Simulation summary

Crystal, Space group, System, Functional, Remark, Result
theta-aluminum oxide, -, "aluminum-site vacancy, on the Al site with 4 O neighbours at a mean 1.77 Å, net spin 2 μB at charge -1 and 1 μB at charge -2, in a metastable form at charge -2", DFT (r2SCAN), -, configuration-coordinate difference ΔQ between the q = -1 and q = -2 equilibrium geometries 1.06 amu^½ Å; maximum atomic displacement between charge states -1 and -2 0.07 angstrom
zirconium monocarbide, #225, interstitial indium atom, PBEsol on r²SCAN geometries, not checked against measurements; it pushes an atom of C off its site, E_sol(In) vs. bulk In 8.03 eV
pre-reaction complex of the gas-phase protolysis IrCl(CO)3 + H2O2 → Ir(OOH)(CO)3 + HCl, -, singlet, r²SCAN-D4//ωB97X-D3(BJ), not checked against measurements, ΔH_298 with respect to the isolated reactants -23.8 kJ mol⁻¹
Si3N4(0001) (β phase) covered by NH2 at 6.0 per nm² and NH at 6.0 per nm², -, "etch step (*N)2(*NH)Si(NH2) + HF(g) → (*N)(*NH)SiF(NH2) + *NH (HF breaking the Si-N back bond (to *N)), 1.50 nm² cell", HSE06-D3(BJ)//r²SCAN+rVV10, r2SCAN+rVV10 missed its lab check on barriers; a higher saddle may lie on the way, reverse barrier 1.18 eV
reaction AlH(CH3)2* → Al(CH3)2* + H* on Al/Ni-terminated NiAl(110) precovered with 3.0 (EtCp) per nm², -, 1.64 nm² cell, rev-vdW-DF2, "this method missed its lab check on clean surfaces' barriers; the layer rearranges into a higher form than its reference, and a lower one may exist; any barrier to entering the layer is left out", transition-state energy referenced to the vapor-phase reactant -1.09 eV
"hydroxylated α-cristobalite SiO2(101) (single silanols, 4.9 OH/nm²)", -, "band of the bend of OH bonded to Si (mixed with the Si-O stretch of OH bonded to Si; motion of the slab's own bonds; 3 modes per cell) at the reacting site after the step O-SiMe3* + HfCl4 → O-HfCl3* + SiMe3Cl (earlier: SiMe3(NMe2) binds at O-H and loses NMe2 as HNMe2), 1.6 nm² cell", r²SCAN+rVV10, "the product may have lower forms; less sure, as it couples to atoms that were held", participation of the named motion in the band 62 %
gallium(III) nitride, -, "manganese at the gallium position neighboring scandium at the gallium position, charge -1, spin 5/2, about Cs symmetry, nucleus: Ga with 4 N at 1.91 to 1.97 Å, 3.17 Å from the atom with the most spin", hybrid DFT (HSE06), the isotropic part lacks core polarization, principal value of A(⁶⁹Ga) closest to zero 6.57 MHz; ⁶⁹Ga principal hyperfine coupling constant (second largest in magnitude) 7.34 MHz; principal value of A(⁶⁹Ga) with the greatest magnitude 8.75 MHz
the aqueous cleavage of the Ge-O bond of GeH2(GeH3)-OH (a cluster model of germanium) by acid hydrolysis with H3O⁺, -, "3 further explicit waters, etchant at 1 mol/L, associative path", r²SCAN-D4/SMD//B3LYP-D4, this method missed its lab check, "Gibbs energy change ΔG for forming the prereaction complex from the separated reactants at 25 °C 14.3 kJ mol⁻¹; free energy ΔG of the reaction intermediate referenced to infinitely separated reactants (adduct, 25 °C) 23.3 kJ mol⁻¹; G(product complex) − G(separated reactants) at 25 °C 18.5 kJ mol⁻¹"
Ta5N6, #193, "oxygen trapped by the tantalum vacancy, the lowest of the inequivalent Ta sites, O next to 2 Ta and 4 N, including the vacancy's formation, O taken from H2O with release of H2, removed Ta referred to the pure element", PBEsol on rescaled r²SCAN geometries, "not checked against measurements; the real crystal is probably full of vacancies, unlike this ideal one; a site further from the vacancy may bind it more", energy of solution ΔE_sol (ZPE not included) 4.46 eV; ZPE-corrected solution energy (ZPE from r2SCAN) 4.27 eV
BN, F-43m, "interstitial Cr, neutral, 1e20 defects/cm³", r²SCAN + T-matrix and Boltzmann transport, "this method missed its lab check; rough, as an atom is too loosely held to be harmonic", mode-averaged phonon-defect scattering rate at ν = 3 THz 78 ns⁻¹; mode-averaged phonon-defect scattering rate at ν = 4 THz 44 ns⁻¹; mode-averaged phonon-defect scattering rate at ν = 6 THz 110 ns⁻¹; mode-averaged phonon-defect scattering rate at ν = 8 THz 440 ns⁻¹; mode-averaged phonon-defect scattering rate at ν = 12 THz 240 ns⁻¹; mode-averaged phonon-defect scattering rate at ν = 16 THz 230 ns⁻¹
Mg3CdTe4, P-43m, "Sn on Cd's site, an ordered alloy, with the pure elements as reservoirs", rev-vdW-DF2 with HSE06 band edges, not checked against measurements, formation energy with the Fermi level at midgap 1.18 eV; stable charge state q at midgap EF 0.00 e
monoclinic HfO2, P21/c, "C on O's site next to interstitial Cu, charge 0, spin 1/2, on the O site with 4 Hf at a mean 2.20 Å, about C1 symmetry, nucleus: O with 3 Hf at 2.04 to 2.14 Å, 2.65 Å from the atom with the most spin", hybrid DFT (HSE06), -, ¹⁷O isotropic hyperfine coupling constant -9.73 MHz; anisotropic part b of the ¹⁷O hyperfine interaction (A∥ = a_iso + 2b) -5.19 MHz; electric quadrupole interaction constant eQV_zz/h of O-17 0.90 MHz; asymmetry of the EFG tensor 0.37; net unpaired spin inside the atomic Voronoi polyhedron 0.032 electrons; local s-channel spin population (PAW-sphere projection) 0.001 electrons
amorphous ternary oxide containing gallium and zinc in a mole ratio of 1 to 1, -, "Ga atom (bonded to 4 O; 3.86 Å from the defect) at an O vacancy holding two H (charge 0; as two H on metals; the missing O was bonded to 2 Ga and 1 Zn; nearest metals Ga at 1.8 Å, Zn at 2.0 Å, Zn at 3.0 Å, Zn at 3.1 Å and Ga at 3.2 Å)", HSE06 on r²SCAN geometries, such values missed their lab check; a learned potential made the glass; includes a lasting rearrangement of the glass, ⁷¹Ga NMR quadrupolar coupling parameter C_Q 5.5 MHz
HZO, #7, "tantalum at the hafnium position neighboring an interstitial hydrogen atom, polar orthorhombic phase, Hf and Zr in alternate (001) planes, charge 0, atom: Ta with 1 H at 1.78 Å and 7 O at 1.99 to 2.23 Å, part of the defect", DFT (r2SCAN), -, Ta Bader charge q (ground state) 2.81 e
amorphous HfO2 film on amorphous InGaZnO4, -, O atom (bonded to 3 Zn at 1.92 to 2.09 Å and 1 In at 2.10 Å; 2.9 Å from the defect's centre; 0.2 Å into the amorphous InGaZnO4 from the interface) at an O vacancy with added F (charge +1; 0.9 Å into the amorphous InGaZnO4 from the interface) in a stack, HSE06 ΔSCF, atoms' shifts narrowly missed their lab check; one small model of the interface; includes a wider rearrangement of the stack, O 1s core-level shift with respect to the mean binding energy in the interior of a-InGaZnO4 without the defect -0.21 eV
Re 3-mer on clean Ge(100) reconstructed p(2×2) with buckled dimers, -, "lowest form found, including any reaction with the surface", r²SCAN+rVV10, "may include a change of the surface itself; an atom lies within the surface; the lowest form lies wholly beneath the top layer; it reacts with the surface, and a lower structure may well be missing", "minimum intra-cluster Re-Re bond length 2.48 angstrom; nearest-neighbour distance to surface Ge 2.44 angstrom; Bader net charge on the supported cluster (positive = electron-deficient) -0.08 e; cluster net spin magnetic moment from Hirshfeld analysis 0.6 Bohr magnetons; cluster–support adhesion energy, E_adh (gas-phase cluster fixed in the adsorbed geometry as reference, positive for binding) 14.84 eV"